{"compound": "La₃Al₁₅Ge₅O₃₇", "space_group": "Cc", "method": "MACE-MPA-0 (machine-learned potential)", "lowest optical phonon at the zone centre (negative if imaginary) [cm⁻¹]": 41.32}
{"compound": "Ba₃Ag₂Bi₄", "space_group": "C2/m", "method": "PET-MAD-S 1.6 (machine-learned potential)", "lowest optical phonon at the zone centre (negative if imaginary) [cm⁻¹]": 31.86}
{"compound": "Ag₂Sb₂MnSe₆", "space_group": "C2/m", "method": "MACE-MPA-0 (machine-learned potential)", "lowest optical phonon at the zone centre (negative if imaginary) [cm⁻¹]": 38.82}
{"compound": "In₆Se₅S", "space_group": "P3m1", "method": "rev-vdW-DF2", "lowest optical phonon at the zone centre (negative if imaginary) [cm⁻¹]": 10.82}
{"compound": "ordered Ta₀.₂Nb₀.₈N", "space_group": "R3̄m", "method": "MACE-MPA-0 (machine-learned potential)", "lowest optical phonon at the zone centre (negative if imaginary) [cm⁻¹]": -58.68}
{"compound": "SiH₈", "space_group": "I4̄m2", "method": "vdW-DF-C09", "lowest optical phonon at the zone centre (negative if imaginary) [cm⁻¹]": 58.76}
{"compound": "In₆AlAs₅Sb₂", "space_group": "R3m", "method": "PET-OMAD-S (machine-learned potential)", "lowest optical phonon at the zone centre (negative if imaginary) [cm⁻¹]": 22.24}
{"compound": "Ca₃GeO₅", "space_group": "I4/mcm", "method": "SevenNet-0 (machine-learned potential)", "lowest optical phonon at the zone centre (negative if imaginary) [cm⁻¹]": -159.6}
{"compound": "La3Pt2CuIn3", "space_group": "P-62m", "method": "HSE06 hybrid DFT", "lowest optical phonon at the zone centre (negative if imaginary) [cm⁻¹]": 69.55}
{"compound": "AgCu₈", "space_group": "C2/m", "method": "PET-OMat-S (machine-learned potential)", "lowest optical phonon at the zone centre (negative if imaginary) [cm⁻¹]": 108.6}
{"compound": "La₂Pt₃Pd₄", "space_group": "Fmmm", "method": "MACE-MPA-0 (machine-learned potential)", "lowest optical phonon at the zone centre (negative if imaginary) [cm⁻¹]": 33.11}
{"compound": "KBaAs", "space_group": "F4̄3m", "method": "CAM-B3LYP", "lowest optical phonon at the zone centre (negative if imaginary) [cm⁻¹]": 106.8}